rev-vdW-DF2//r²SCAN+rVV10 predicts that tetrakis(dimethylamido)hafnium adsorbed on a full inhibitor layer of FC6H4NH2 (bound by FC6H4NH2 + OH* → C6H5NF* + H2O; 3.3 per nm²), less one molecule per cell, on amorphous HfO2 with 6.7 OH per nm² (1.19 nm² cell) (remark: not checked against measurements; one patch of a glass that a learned potential made) has an energy change on adsorption of the intact molecule (negative if bound) of -0.92 eV.